DFT results

compound	symmetry	system	functional	remark	initial-state E_B(defective) − E_B(pristine) for Ge 2p, averaged over 3 atoms 2.1 Å from the defect center [eV]	initial-state E_B(defective) − E_B(pristine) for Ge 2p, averaged over 3 atoms 3.1 Å from the defect center [eV]	initial-state shift in Ge 2p core-electron binding energy (ΔCEBE) from its perfect-crystal value, for a single atom 3.3 Å from the defect center [eV]	initial-state E_B(defective) − E_B(pristine) for Ge 2p, averaged over 3 atoms 3.7 Å from the defect center [eV]	initial-state shift in Ge 2p core-electron binding energy (ΔCEBE) from its perfect-crystal value, for a single atom 4.1 Å from the defect center [eV]	initial-state E_B(defective) − E_B(pristine) for Ge 2p, averaged over 3 atoms 4.9 Å from the defect center [eV]
diamond-cubic Ge	Fd-3m	B on Ge's site next to interstitial Li, at the measured lattice, charge 0	r2SCAN meta-GGA	such values missed their lab check; one k-point can split like atoms by about 0.3 eV	0.06	0.12	-0.01	0.08	-0.01	-0.05